* Os (P63/mmc), free-standing 0.41 nm thick (11-20) film, 3 atomic layers: PBEsol on rescaled r2SCAN geometries (remark: not checked against measurements) excess energy over the bulk crystal (0 K) 1.770 eV/atom, excess energy per nominal surface area (0 K) 4.18 J/m²
* titanium nitride (TiN) (Fm-3m), isolated [110] nanowire with a diameter of 1.21 nm, made, modeled as a periodic Ti18N18 cell of 36 atoms: RPBE on rescaled r2SCAN geometries (remark: not checked against measurements) excess energy over the bulk crystal (0 K) 0.436 eV/atom, excess energy per nominal surface area (0 K) 2.18 J/m²
* gold (Au) (Fm-3m), freestanding 1.19 nm thick membrane with (111) surface orientation, made, 5 monolayers: r²SCAN (remark: not checked against measurements) excess energy over the bulk crystal (0 K) 0.160 eV/atom, excess energy per nominal surface area (0 K) 0.87 J/m²
* vanadium disilicide (VSi2) (P6_222), freestanding 0.63 nm thick membrane with (0001) surface orientation, made, 3 monolayers: RPBE on rescaled r2SCAN geometries (remark: not checked against measurements) excess energy over the bulk crystal (0 K) 0.487 eV/atom, excess energy per nominal surface area (0 K) 1.93 J/m²
* scandium trialuminide (Al3Sc) (Pm-3m), freestanding 0.61 nm thick membrane with (100) surface orientation, made, 3-layer slab, Al-terminated on both sides: r²SCAN (remark: not checked against measurements) excess energy over the bulk crystal (0 K, surplus atoms referred to Al metal) 0.492 eV/atom, excess energy per nominal surface area (0 K, surplus atoms referred to Al metal) 1.42 J/m²
* niobium arsenide (NbAs) (I4_1md), isolated [110] nanowire with a diameter of 0.43 nm, made, modeled as a periodic Nb2As2 cell of 4 atoms: r²SCAN (remark: not checked against measurements; magnetic here, unlike the bulk, perhaps spuriously) excess energy over the bulk crystal (0 K) 1.684 eV/atom, excess energy per nominal surface area (0 K) 1.63 J/m²
* RuSi (Pm-3m), free-standing 0.42 nm thick (111) film, 5 atomic layers, both faces Si-terminated: PBEsol on rescaled r2SCAN geometries (remark: not checked against measurements) excess energy over the bulk crystal (0 K, surplus atoms referred to diamond Si) 0.610 eV/atom, excess energy per nominal surface area (0 K, surplus atoms referred to diamond Si) 1.66 J/m²
* molybdenum disilicide (MoSi2) (I4/mmm), freestanding 0.23 nm thick membrane with (110) surface orientation, made, 1 ML thick: r²SCAN (remark: not checked against measurements; magnetic here, unlike the bulk, perhaps spuriously) excess energy over the bulk crystal (0 K) 1.711 eV/atom, excess energy per nominal surface area (0 K) 2.32 J/m²
* molybdenum phosphide (MoP) (P-6m2), isolated [2-1-10] nanowire with a diameter of 0.58 nm, made, modeled as a periodic Mo3P3 cell of 6 atoms: PBEsol on rescaled r2SCAN geometries (remark: not checked against measurements) excess energy over the bulk crystal (0 K) 1.547 eV/atom, excess energy per nominal surface area (0 K) 2.54 J/m²
* tantalum nitride (TaN) (P-6m2), isolated [0001] nanowire with a diameter of 0.44 nm, made, modeled as a periodic Ta2N2 cell of 4 atoms: r²SCAN (remark: not checked against measurements; magnetic here, unlike the bulk, perhaps spuriously) excess energy over the bulk crystal (0 K) 2.209 eV/atom, excess energy per nominal surface area (0 K) 3.58 J/m²
* tantalum (Ta) (Im-3m), freestanding 0.48 nm thick membrane with (111) surface orientation, made, 5 monolayers: r²SCAN (remark: not checked against measurements; magnetic here, unlike the bulk, perhaps spuriously) excess energy over the bulk crystal (0 K) 1.387 eV/atom, excess energy per nominal surface area (0 K) 2.93 J/m²
* Rh (Fm-3m), free-standing 1.76 nm thick (111) film, 8 atomic layers: r²SCAN (remark: not checked against measurements; the relaxation wasn't fully converged; magnetic here, unlike the bulk, perhaps spuriously) excess energy over the bulk crystal (0 K) 0.218 eV/atom, excess energy per nominal surface area (0 K) 2.23 J/m²
* tantalum phosphide (TaP) (I4_1md), isolated [100] nanowire with a diameter of 0.78 nm, made, modeled as a periodic Ta5P5 cell of 10 atoms: PBEsol on rescaled r2SCAN geometries (remark: not checked against measurements) excess energy over the bulk crystal (0 K) 1.174 eV/atom, excess energy per nominal surface area (0 K) 2.35 J/m²
* cobalt monosilicide (CoSi) (P2_13), isolated [100] nanowire with a diameter of 0.65 nm, made, modeled as a periodic Co7Si7 cell of 14 atoms: PBEsol on rescaled r2SCAN geometries (remark: not checked against measurements; partly reconstructed from the ideal cut) excess energy over the bulk crystal (0 K) 1.065 eV/atom, excess energy per nominal surface area (0 K) 2.65 J/m²
* aluminum (Al) (Fm-3m), isolated [111] nanowire with a diameter of 0.75 nm, made, 19 atoms/cell: RPBE on rescaled r2SCAN geometries (remark: not checked against measurements) excess energy over the bulk crystal (0 K) 0.540 eV/atom, excess energy per nominal surface area (0 K) 0.98 J/m²
* copper dialuminide (CuAl2) (I4/mcm), isolated [100] nanowire with a diameter of 0.43 nm, made, modeled as a periodic Al4Cu2 cell of 6 atoms: PBEsol on rescaled r2SCAN geometries (remark: not checked against measurements; partly reconstructed from the ideal cut) excess energy over the bulk crystal (0 K) 1.387 eV/atom, excess energy per nominal surface area (0 K) 1.65 J/m²
* rhodium aluminide (RhAl) (Pm-3m), isolated [100] nanowire with a diameter of 1.16 nm, made, modeled as a periodic Al12Rh12 cell of 24 atoms: PBEsol on rescaled r2SCAN geometries (remark: not checked against measurements) excess energy over the bulk crystal (0 K) 0.691 eV/atom, excess energy per nominal surface area (0 K) 2.45 J/m²
* ruthenium (Ru) (P6_3/mmc), isolated [2-1-10] nanowire with a diameter of 1.21 nm, made, 23 atoms/cell: PBEsol on rescaled r2SCAN geometries (remark: not checked against measurements) excess energy over the bulk crystal (0 K) 0.960 eV/atom, excess energy per nominal surface area (0 K) 3.48 J/m²
* cobalt disilicide (CoSi2) (Fm-3m), freestanding 4.91 nm thick membrane with (111) surface orientation, made, 48 atomic planes, both surfaces ending in Si 0.77 Å above the adjacent Co plane as cut: RPBE on rescaled r2SCAN geometries (remark: not checked against measurements) excess energy over the bulk crystal (0 K) 0.043 eV/atom, excess energy per nominal surface area (0 K) 1.33 J/m²
* W (Im-3m), free-standing 1.19 nm diameter [111] nanowire, 19 atoms per repeat: RPBE on rescaled r2SCAN geometries (remark: not checked against measurements) excess energy over the bulk crystal (0 K) 1.128 eV/atom, excess energy per nominal surface area (0 K) 3.30 J/m²
* IrAl (Pm-3m), freestanding 0.64 nm thick membrane with (110) surface orientation, made, 3 monolayers: PBEsol on rescaled r2SCAN geometries (remark: not checked against measurements) excess energy over the bulk crystal (0 K) 0.591 eV/atom, excess energy per nominal surface area (0 K) 2.25 J/m²
* tungsten disilicide (WSi2) (I4/mmm), isolated [100] nanowire with a diameter of 1.26 nm, made, modeled as a periodic W10Si20 cell of 30 atoms: r²SCAN (remark: not checked against measurements) excess energy over the bulk crystal (0 K) 0.690 eV/atom, excess energy per nominal surface area (0 K) 2.60 J/m²
* dimolybdenum nitride (Mo2N) (I4_1/amd), isolated [001] nanowire with a diameter of 0.59 nm, made, modeled as a periodic Mo12N6 cell of 18 atoms: PBEsol on rescaled r2SCAN geometries (remark: not checked against measurements) excess energy over the bulk crystal (0 K) 1.376 eV/atom, excess energy per nominal surface area (0 K) 2.75 J/m²
* cobalt (Co) (P6_3/mmc), isolated [2-1-10] nanowire with a diameter of 0.46 nm, made, 4 atoms/cell: r2SCAN on rescaled PBEsol geometries (remark: not checked against measurements) excess energy over the bulk crystal (0 K) 1.530 eV/atom, excess energy per nominal surface area (0 K) 2.70 J/m²
* nickel monosilicide (NiSi) (Pnma), isolated [001] nanowire with a diameter of 0.57 nm, made, modeled as a periodic Ni6Si6 cell of 12 atoms: PBEsol on rescaled r2SCAN geometries (remark: not checked against measurements; partly reconstructed from the ideal cut) excess energy over the bulk crystal (0 K) 1.209 eV/atom, excess energy per nominal surface area (0 K) 2.34 J/m²
* Ir (Fm-3m), free-standing 1.36 nm thick (110) film, 10 atomic layers: RPBE on rescaled r2SCAN geometries (remark: not checked against measurements) excess energy over the bulk crystal (0 K) 0.349 eV/atom, excess energy per nominal surface area (0 K) 2.61 J/m²
* nickel monoaluminide (NiAl) (Pm-3m), freestanding 0.4 nm thick membrane with (110) surface orientation, made, 2 monolayers: RPBE on rescaled r2SCAN geometries (remark: not checked against measurements) excess energy over the bulk crystal (0 K) 0.558 eV/atom, excess energy per nominal surface area (0 K) 1.49 J/m²
* silver (Ag) (Fm-3m), isolated [100] nanowire with a diameter of 0.87 nm, made, 14 atoms/cell: RPBE on rescaled r2SCAN geometries (remark: not checked against measurements) excess energy over the bulk crystal (0 K) 0.373 eV/atom, excess energy per nominal surface area (0 K) 0.71 J/m²
* molybdenum (Mo) (Im-3m), isolated [111] nanowire with a diameter of 0.6 nm, made, 5 atoms/cell: PBEsol on rescaled r2SCAN geometries (remark: not checked against measurements) excess energy over the bulk crystal (0 K) 2.141 eV/atom, excess energy per nominal surface area (0 K) 3.36 J/m²
* niobium (Nb) (Im-3m), freestanding 3.05 nm thick membrane with (110) surface orientation, made, 13 monolayers: RPBE on rescaled r2SCAN geometries (remark: not checked against measurements) excess energy over the bulk crystal (0 K) 0.146 eV/atom, excess energy per nominal surface area (0 K) 1.92 J/m²
* titanium trialuminide (Al3Ti) (I4/mmm), isolated [100] nanowire with a diameter of 0.79 nm, made, D022 structure, 12 atoms per repeat, as Al9Ti3: RPBE on rescaled r2SCAN geometries (remark: not checked against measurements) excess energy over the bulk crystal (0 K) 0.933 eV/atom, excess energy per nominal surface area (0 K) 1.84 J/m²
* Cu (Fm-3m), free-standing 0.72 nm thick (100) film, 4 atomic layers: PBEsol on rescaled r2SCAN geometries (remark: not checked against measurements) excess energy over the bulk crystal (0 K) 0.357 eV/atom, excess energy per nominal surface area (0 K) 1.80 J/m²